Formula	Space group	System	Method	Result
ZrTiSi2	Pmn21	+1% biaxial strain in the (001) plane, other dimensions held	rev-vdW-DF2	density of states within about 0.2 eV of the Fermi energy 0.292 states/eV per atom
Hf5CN4	R-3m	ε_biax = -1.6% in the (0001) plane	GGA-PBEsol	density of states within about 0.2 eV of the Fermi energy 0.263 states/eV per atom; strain energy 9.545 meV atom⁻¹; mean in-plane stress (negative in compression) -8.405 GPa
PbSnSe3	-	2D form, uniaxial strain εyy = +2.4%, y in-plane and ⊥ shortest lattice vector	rev-vdW-DF2	density of states within about 0.2 eV of the Fermi energy 0.376 states/eV per atom; strain energy 2.395 meV atom⁻¹; 2D uniaxial stress σ (positive in tension) 1.131 N/m
PdCuNiSn	F-43m	-	GGA-PBEsol	density of states within about 0.2 eV of the Fermi energy 0.492 states/eV per atom; average Fermi velocity 7.123 10⁵ m/s